First-principles data

With DFT (PBEsol), we obtain for CdZn (Fd-3m) an electronic DOS in a window of about ±0.2 eV centered on the Fermi energy of 0.359 states/eV per atom and a ⟨vF⟩ of 15.06 10⁵ m/s.
Calculations on NbAl5 (P6322) with DFT (PBE) yield a formation energy of -0.21 eV per atom.